{"compound": "Hf2ZrTa3Mn6", "space_group": "Cmmm", "method": "optB88-vdW", "density of states within about 0.4 eV of the Fermi level [states/eV per atom]": 0.895, "largest spin moment on one atom [μB]": 0.007}